First-principles data

Compound	System	Functional	Remark	Result
solid Ga(C11H24N3)3 (C11H24N3 has SMILES CCN(CC)C(=NC(C)C)[N-]C(C)C)	molecular crystal, SG C2/c, 2 f.u./primitive cell, hypothetical packing modeled on the In analog	PBE0-D4//rev-vdW-DF2	the same calculation in rev-vdW-DF2 missed its lab check on differences between like compounds	static energy of sublimation ΔE_sub, phonons and molecular vibrations excluded 129.0 kJ/mol; enthalpy of sublimation at 298 K, estimated as the static sublimation energy minus 2RT 124.1 kJ/mol; D4 dispersion correction to the static sublimation energy 161.6 kJ/mol
solid Hf(C8H11)2Cl2 (C8H11 has SMILES Cc1c[c-](C)cc1C)	molecular crystal, space group C2/c, 2 formula units per primitive cell, hypothetical packing copied from the Zr analogue	r2SCAN-D4//rev-vdW-DF2	the same calculation in rev-vdW-DF2 missed its lab check on differences between like compounds	static energy of sublimation ΔE_sub, phonons and molecular vibrations excluded 117.0 kJ/mol; enthalpy of sublimation at 298 K, estimated as the static sublimation energy minus 2RT 112.0 kJ/mol; D4 dispersion correction to the static sublimation energy 71.2 kJ/mol
solid Ti(C5H4tBu)2Cl2	molecular crystal, space group P21, 2 formula units per primitive cell	r2SCAN-D4//rev-vdW-DF2	the same calculation in rev-vdW-DF2 missed its lab check on differences between like compounds	static energy of sublimation ΔE_sub, phonons and molecular vibrations excluded 125.9 kJ/mol; enthalpy of sublimation at 298 K, estimated as the static sublimation energy minus 2RT 120.9 kJ/mol; D4 dispersion correction to the static sublimation energy 73.9 kJ/mol
solid Al(OtBu)3(C2H7N) (C2H7N has SMILES CNC)	ordered P21/c representation of a disordered molecular crystal, 4-formula-unit primitive cell, hypothetically packed as in the analogous Ga compound	rev-vdW-DF2	this method missed its lab check on differences between like compounds; this functional's sublimation energies depend on the pseudopotentials	static energy of sublimation ΔE_sub, phonons and molecular vibrations excluded 120.2 kJ/mol; enthalpy of sublimation at 298 K, estimated as the static sublimation energy minus 2RT 115.2 kJ/mol; E(unrelaxed isolated molecule) − E(crystal per molecule) 142.3 kJ/mol; conformational energy change from the in-crystal to the relaxed gas-phase geometry -22.1 kJ/mol
sublimation Zr2(C6H18N4Si)2(NMe2)4(s) → Zr2(C6H18N4Si)2(NMe2)4(g) (C6H18N4Si has SMILES CN(C)[Si]([N-2])(N(C)C)N(C)C)	molecular solid crystallizing in C2/c, primitive cell containing 2 formula units	rev-vdW-DF2	this method missed its lab check on differences between like compounds; this functional's sublimation energies depend on the pseudopotentials	static energy of sublimation ΔE_sub, phonons and molecular vibrations excluded 172.7 kJ/mol; enthalpy change on sublimation at 298 K 170.3 kJ/mol; E(unrelaxed isolated molecule) − E(crystal per molecule) 178.7 kJ/mol; conformational energy change from the in-crystal to the relaxed gas-phase geometry -6.0 kJ/mol
sublimation Cu2(C11H23N2O)2(s) → Cu2(C11H23N2O)2(g) (C11H23N2O has SMILES CC(C)N=C([N-]C(C)C)OC(C)(C)C)	molecular solid, SG Pbca, 4 f.u./cell	PBE0-D4//rev-vdW-DF2	the same calculation in rev-vdW-DF2 missed its lab check on differences between like compounds	static energy of sublimation ΔE_sub, phonons and molecular vibrations excluded 139.9 kJ/mol; enthalpy change on sublimation at 298 K 135.7 kJ/mol; D4 dispersion correction to the static sublimation energy 167.9 kJ/mol
sublimation 1/4 Zn4(C2H7N2)4(Et)4(s) → ZnC4H12N2(g) (C2H7N2 has SMILES CN(C)[NH-])	molecular solid crystallizing in P21/c, primitive cell containing 4 formula units	r2SCAN+rVV10//rev-vdW-DF2	the same calculation in rev-vdW-DF2 missed its lab check on differences between like compounds	static energy of sublimation ΔE_sub, phonons and molecular vibrations excluded 184.1 kJ/mol; enthalpy of sublimation at 298 K, estimated as the static sublimation energy minus 2RT 179.1 kJ/mol
sublimation Al2(StBu)6(s) → Al2(StBu)6(g)	molecular crystal, space group P-1, 1 formula unit per primitive cell, an ordered model of a disordered crystal	PBE0-D4//rev-vdW-DF2	the same calculation in rev-vdW-DF2 missed its lab check on differences between like compounds	static energy of sublimation ΔE_sub, phonons and molecular vibrations excluded 147.0 kJ/mol; enthalpy of sublimation at 298 K, estimated as the static sublimation energy minus 2RT 142.0 kJ/mol; D4 dispersion correction to the static sublimation energy 172.2 kJ/mol